Calculated properties

## HfO2 [Pca21], Ta on Hf's site next to Y on Hf's site, charge -1, spin 1/2, about C1 symmetry, nucleus: Hf with 7 O at 2.04 to 2.24 Å, 3.47 Å from the atom with the most spin
PBEsol on HSE06 geometries results
remark: hardly checked against measurements for such a metal; the electron may be partly the host's own; the isotropic part lacks core polarization
isotropic ¹⁷⁷Hf hyperfine coupling a: 9.30 MHz
axial ¹⁷⁷Hf hyperfine coupling b (A∥ = a + 2b): -0.30 MHz

## ordered Hf0.5Zr0.5O2 [Pc], Y–Al complex (Y_{Hf}–Al_{Zr}), polar orthorhombic phase, Hf and Zr in alternate (001) planes, charge -1, spin 1/2, about C1 symmetry, nucleus: Hf with 7 O at 2.01 to 2.29 Å, 3.22 Å from the atom with the most spin
PBEsol on HSE06 geometries results
remark: this charge is never the stable one; the isotropic part lacks core polarization
isotropic ¹⁷⁷Hf hyperfine coupling a: -2.40 MHz
axial ¹⁷⁷Hf hyperfine coupling b (A∥ = a + 2b): 0.16 MHz